Within DFT (PBEsol), the (11-23) surface of Cr6CN3 (R3) (no spin) is found to have a γ_surf of 2.4 J m⁻². the (101) orthorhombic VMn2C surface (Pnma, orthorhombic) was studied in DFT (r2SCAN), where its γ_surf equals 2.7 J m⁻². the (100) tetragonal Mn8Cu3Ga5 surface (P4/mmm, tetragonal) was studied in DFT (r2SCAN), where its γ_surf equals 1.7 J m⁻². Within DFT (r2SCAN), the (21-31) rhombohedral Co3CuBeSi3 surface (R3, rhombohedral) (NM calculation) is found to have a γ_surf of 2.2 J m⁻². Within DFT (r2SCAN), the (010) orthorhombic Mn3IrAl surface (P212121, orthorhombic) is found to have a γ_surf of 2.1 J m⁻². Within r2SCAN+U, the (10-10) hexagonal FeGaO3 surface (P63/mmc, hexagonal) is found to have a γ_surf of 1.1 J m⁻². the (103) tetragonal BeGa2S4 surface (I-4, tetragonal) was studied in DFT (r2SCAN), where its γ_surf equals 0.7 J m⁻². the (100) orthorhombic CO surface (Pnma, orthorhombic) was studied in r2SCAN+rVV10, where its γ_surf equals 0.1 J m⁻².